Computed values

orthorhombic Al2NiSc (Cmcm, orthorhombic) by DFT-HSE06 (remark: not checked against measurements) => ρ₀λ product along a (constant mean free path approximation) 11.7 ×10⁻¹⁶ Ω m², product of bulk resistivity and electron mean free path for current along b, with constant mean free path 16.2 ×10⁻¹⁶ Ω m², c-axis ρ₀λ figure of merit in the constant-mean-free-path approximation 23.8 ×10⁻¹⁶ Ω m², direction-averaged ρ₀λ product (constant mean free path approximation) 15.9 ×10⁻¹⁶ Ω m²
gas-phase reaction SnCl3(NEt2) → SnCl3 + NEt2 by a collision-limit estimate on PBE0-D3(BJ) (remark: not checked against measurements) => log10 of an upper bound on the high-pressure rate constant in s⁻¹ at 200 °C -5.7, log10 of an upper bound on the high-pressure rate constant in s⁻¹ at 300 °C -1.3, log10 of an upper bound on the high-pressure rate constant in s⁻¹ at 400 °C 1.8
amorphous Ga-Zn-O (Ga:Zn = 1:2) containing one interstitial O2 molecule, void-adjacent site where it sits as triplet O2 in charge state 0, neither O bonded to a metal by DFT-HSE06 (remark: a learned potential made the glass; not checked against measurements, and a related check on crystals missed; one site in one model; includes a lasting rearrangement of the glass) => effective U parameter (correlation energy) -0.27 eV
aqueous [CrCl(H2O)4]⁺, square pyramidal, quintet by B3LYP-D4/C-PCM with no outer waters => O–H bond length for the most positively charged H 0.972 angstrom, zero-point vibrational energy (ZPVE) 258.1 kJ/mol, Cr coordination number 5
amorphous InGaZnO4 cooled from the melt at 3 K/ps, O atom (bonded to 1 In, 1 Ga and 1 Zn; 2.90 Å from the defect) at an O vacancy (charge 0; the missing O was bonded to 1 In, 1 Ga and 2 Zn; nearest metals Zn at 1.4 Å, Zn at 1.7 Å, In at 2.3 Å, Ga at 2.7 Å and Ga at 3.1 Å) by LAK on r²SCAN geometries (remark: such values missed their lab check; a learned potential made the glass; includes a lasting rearrangement of the glass) => nuclear quadrupole coupling constant C_Q of ¹⁷O -4.10 MHz
gas-phase electron-impact dissociative ionization AlH + e⁻ → H⁺ + Al + 2e⁻ by CCSD(T)//ωB97X-D3(BJ) (remark: not checked against measurements) => thermochemical threshold E_th(0 K) 16.66 eV
*CHCHCHCHC + *O → *CCHCHCHC + *OH on Ir(111) by r²SCAN+rVV10//rev-vdW-DF2 (remark: not checked against measurements) => reaction energy at infinite separation of the adsorbed species 0.08 eV
gas-phase reaction Hf(OH) → Hf + OH by a collision-limit estimate on CCSD(T)//PBE0-D3(BJ) (remark: not checked against measurements; spin-orbit coupling is treated only roughly) => log10 of an upper bound on the high-pressure rate constant in s⁻¹ at 200 °C -44.2, log10 of an upper bound on the high-pressure rate constant in s⁻¹ at 300 °C -33.8, log10 of an upper bound on the high-pressure rate constant in s⁻¹ at 400 °C -26.5
gas-phase dissociative ionization e⁻ + CoCp(N2) → Co(N2)⁺ + Cp + 2 e⁻ by B2GP-PLYP-D3(BJ)//ωB97X-D3(BJ) (remark: not checked against measurements) => thermochemical threshold E_th(0 K) 10.51 eV
pristine (0001) facet of hexagonal-phase La2O3, Mo atom (in ClMoO2; bonded to 2 O and Cl, and to 2 O of the surface) of the adsorbed product of the step MoO2Cl2 → MoO2Cl* + Cl*, coverage = 0.83/nm2 by r²SCAN on r²SCAN+rVV10 geometries (remark: the product may have lower forms; a little less sure, as it converged slowly) => Bader atomic charge q(Mo) in the core-hole final state, hole charge counted 2.30 e, adsorbate Bader electron gain in the core-hole state (overstates charge transfer) 0.56
IL-type (ilmenite) NdLuO3, zero applied stress by DFT-PBEsol (remark: not checked against measurements; the ilmenite-type cell's phonons weren't tested) => E_rel (perovskite reference) 266.1 meV per formula unit
the gas-phase dissociative electron attachment e⁻ + SnH2(tBu) → SnH(tBu)⁻ + H by PBE0-D3(BJ)//ωB97X-D3(BJ) (remark: not checked against measurements) => thermochemical threshold E_th(0 K) 0.90 eV
dissociative attachment process e + SiH2(C2H4) → H + SiH(C2H4)⁻ in the gas phase by CCSD(T)//ωB97X-D3(BJ) (remark: not checked against measurements) => thermochemical threshold E_th(0 K) 2.18 eV
gas-phase reaction CH3C(O)OH + Si(NH2)(OSiH3)3 → NH3 + Si(OSiH3)3(OC(O)(CH3)), second reactant: a molecular model of an amino group on oxide; surface modeled: silicon oxynitride by ωB97M-V//ωB97X-D3(BJ) (remark: not checked against measurements) => singlet TS enthalpy relative to isolated reactants (T = 298 K) -16.2 kJ/mol
Si40C44H60 model of a-SiC:H at 42 at% H, one CH4 molecule, at the limiting constriction of one model cell, a ring with 9 Si and 9 C, centered 1.53 Å from the closest atom of the gas-free glass, tightest contact H–H at 1.67 Å by PBE0-D3(BJ) on r²SCAN+rVV10 geometries (remark: not checked against measurements; the glass is a bond-switching model) => permeation barrier (highest point on the lowest-barrier path through the glass, relative to the free gas) 2.31 eV, E_a for diffusion (highest transition state on the easiest route through the glass vs. the most stable site) 2.70 eV
ZrNi2Al5 (I4/mmm) by r²SCAN with spin–orbit coupling (remark: not checked against measurements) => electron-phonon coupling constant λ 0.206, λ_tr (∥ a) 0.240, c-axis transport electron–phonon coupling constant 0.197, logarithmically averaged phonon energy ħω_log 23.3 meV
Mo(PF3)5* → Mo(PF3)4* + PF3* on the Si-terminated (10-11) surface of hexagonal MoSi2 by harmonic transition-state theory on rev-vdW-DF2 (remark: this method missed its lab check on barriers) => log₁₀ of the forward rate constant k_f (s⁻¹) at 200 °C 5.7, log₁₀ of the forward rate constant k_f (s⁻¹) at 300 °C 7.1, log₁₀ of the forward rate constant k_f (s⁻¹) at 400 °C 8.1, log10 of the site-normalized backward rate constant in s⁻¹ at unit coverages, 300 °C 1.8
amorphous Si3N4 with 4.3 NH2 and 4.3 NH per nm², reaction MoF6 → MoF5* + F* at a full inhibitor layer of acetic acid (bound by AcOH + NH2* → C2H3O2* + NH3; 4.3 per nm²), 1.16 nm² cell by r²SCAN+rVV10 (remark: not checked against measurements; its edge-sharing tetrahedra may be unusually reactive; one patch of a glass that a learned potential made; the slab has a lower form) => ΔE, separated reactants → adsorbed products -1.13 eV
CH3CHCH2 adsorbed on the Al-terminated (110) surface of γ-TiAl by detailed balance with unit sticking on optB88-vdW//rev-vdW-DF2 (remark: the same calculation in rev-vdW-DF2 missed its lab check on binding energies) => log10 k_des(200 °C) in s⁻¹ 11.6, log10 k_des(300 °C) in s⁻¹ 12.2, log10 k_des(400 °C) in s⁻¹ 12.6
MoP (P-6m2), free-standing 0.84 nm thick (10-10) film, 6 atomic layers, unlike faces with the top one P-terminated, with 9.7 F atoms/nm² adsorbed in an ordered layer on the top face, 300 K, current along [0001] by PBEsol on rescaled r²SCAN geometries (remark: not checked against measurements) => ballistic conductance normalised to width 8.40 G₀/nm, area-normalized ballistic conductance 0.779 ×10¹⁵ S/m², per-area ballistic conductance ratio (G/A)/(G/A)_bulk 1.03, conductivity normalised by its bulk value at the same constant τ 0.567, ballistic conductance ratio G/G_clean (same crystallographic direction) 0.968
rutile SnO2, substitutional aluminum impurity at the tin site adjacent to a substitutional antimony impurity at the tin site, charge 0, atom: Sb with 6 O at 1.99 to 2.03 Å, part of the defect by PBEsol ΔSCF on r²SCAN geometries (remark: such values missed their lab check, which had only other elements) => Sb 3d BE shift referenced to the antimony-on-tin defect with charge +1 -0.41 eV
gas-phase reaction MoO2Br2 + SiH(NH2)3 → MoH(O)2Br + SiBr(NH2)3, second reactant: a molecular model of a hydride on nitride; surface modeled: silicon nitride by transition-state theory with Eckart tunneling on ωB97M-V//ωB97X-D3(BJ) (ωB97X-V for some structures) (remark: not checked against measurements; another of the model's groups binds in the highest saddle, which may lie too low) => log10 k at 100 °C (high-pressure limit, k in cm³ molecule⁻¹ s⁻¹) -19.7, log10 k at 200 °C (high-pressure limit, k in cm³ molecule⁻¹ s⁻¹) -19.0, log10 k at 300 °C (high-pressure limit, k in cm³ molecule⁻¹ s⁻¹) -18.6, log10 k at 400 °C (high-pressure limit, k in cm³ molecule⁻¹ s⁻¹) -18.2
baddeleyite (ZrO2), substitutional magnesium impurity at the zirconium site adjacent to the hydrogen interstitial, ground-state configuration in each charge state by DFT-HSE06 (remark: not checked against measurements) => ΔE_f (q = -1, E_F = E_VBM) at a hydrostatic volume change ΔV/V_0 = -1.5% 16 meV, ΔE_f (q = -1, E_F = E_VBM) at a hydrostatic volume change ΔV/V_0 = +1.5% -8 meV, change in defect formation energy at -2% biaxial strain in the (001) plane for charge state -1, with the Fermi level at the VBM 95 meV, change in defect formation energy at +2% biaxial strain in the (001) plane for charge state -1, with the Fermi level at the VBM -75 meV, formation energy relative to the unstrained crystal at -1% strain under [100] uniaxial stress, charge -1, Fermi energy at the valence band edge 56 meV, formation energy relative to the unstrained crystal at +1% strain under [100] uniaxial stress, charge -1, Fermi energy at the valence band edge -56 meV
short-circuited WN(0001)/GaN(0001)/WN(0001) capacitor with a wurtzite film and W-terminated electrodes, 8 cation planes thick, NiAs-type WN strained to fit the film, single domain by RPBE on r²SCAN+rVV10 geometries (remark: the same calculation in r2SCAN+rVV10 missed its lab check; an interface reacted; carriers spilled into the film in r2SCAN+rVV10, so barriers and fields reflect a pinned band edge, not the interface; includes any change in the interface's bonding) => change in electron Schottky barrier height on polarization reversal (P away from minus toward the electrode) -0.56 eV